Computed values

Within r2SCAN molecular dynamics, one impact of a neutral 15 eV Ar atom on HfO2(-111) (monoclinic, fluorinated, 18.3 F/nm²) (incident along the normal, aimed at a point 0.1 Å from the highest atom, which is F, on a line that passes 0.08 Å from F 1.8 Å above the top and 0.69 Å from Hf at the top, slab at 0 K, depths below the host's highest atom, negative above it) (remark: the total energy wasn't well conserved; one trajectory, not a mean) is found to have a projectile KE after 108.1 fs of 0.53 eV.